Calculated properties

gamma-GaSe (space group R3m, no. 160), indium replacing selenium (In(Se)) (site 2 of 2), 1 out of 14 by r2SCAN+D3(BJ) -> cell length a 3.816 Å, length of lattice vector c 23.40 Å, mean dopant–neighbour distance over the 3 closest atoms 2.605 Å, atomic volume change ΔΩ/Ω0 0.237 %
Sb2OS2 (space group Cmc21, no. 36), (110) facet, t_film = 14.8 Å by DFT (r2SCAN) -> IP 5.82 eV
SrZn2InGa (space group I4mm, no. 107), (100) facet, t_film = 6.6 Å by HSE12s -> calculated bandgap 0.00 eV
RhTe6Cl3 (space group R-3c, no. 167), sulfur replacing chlorine (S(Cl)), 1 out of 12 by r2SCAN+D3(BJ) (remark: doubtful) -> net spin magnetic moment per cell 0.500 Bohr magnetons, maximum site-projected spin moment 0.080 Bohr magnetons
Hf8C3N3S2 (space group P-3m1, no. 164), neutral vacancy on the nitrogen sublattice (V(N)) (site 2 of 2), calculated in a cell of 48 atoms by DFT (r2SCAN) -> mean radial shift ⟨Δr⟩ of the defect's first neighbours (negative if inward) 0.039 Å, maximum atomic displacement in the host lattice 0.061 Å
Sc6InN7 (space group I4/mmm) by DFT-PBEsol -> incompressibility 207 GPa
Hf2ZrC2N (space group P-3m1), neutral N-on-C antisite, 24-atom cell, from the pure elements by mBEEF (remark: doubtful: it includes the strain energy of another functional's geometry) -> formation energy -1.70 eV
Na2IrF6 (space group P-31m), neutral Na vacancy, 27-atom cell by DFT (r2SCAN) -> mean radial shift ⟨Δr⟩ of the defect's first neighbours (negative if inward) 0.071 Å, maximum atomic displacement in the host lattice 0.326 Å
NiCu5 (space group P-3m1), (10-10) surface, 4.3 Å film by hybrid DFT (HSE06) -> calculated bandgap 0.00 eV
ordered Al0.25Ga0.75PS3Se (space group P1, no. 1) by DFT (r2SCAN) -> atomic volume 23.8 Å³ per atom
SrGe2 (space group R-3m, no. 166) by DFT-PBEsol -> incompressibility 51 GPa
ordered In0.125Ga0.25Al0.625N (space group P3m1, no. 156), neutral gallium-on-indium antisite defect (Ga(In)), 64-atom supercell, elemental reference states by hybrid DFT (HSE06) (remark: doubtful: it includes the strain energy of another functional's geometry) -> formation energy -2.02 eV